First-principles data

HSE06 ΔSCF on r2SCAN geometries run on am-InGaZnO₄, Zn atom (neighbours O at 1.97, 2.00, 2.05 and 2.11 Å; nearest metal In at 2.98 Å; 1.86 Å from the defect) at an O vacancy (charge +2; the missing O was bonded to 1 In, 1 Ga and 2 Zn; nearest metals Zn at 1.9 Å, Ga at 2.4 Å, Zn at 2.5 Å, In at 2.6 Å and Ga at 3.4 Å) (remark: not checked against measurements; a learned potential made the glass; includes a lasting rearrangement of the glass; without the cell's charged background, about 0.2 eV higher per unit of positive charge) finished: Zn 2p XPS binding energy shift vs. the mean over Zn atoms in the defect-free film = 0.58 eV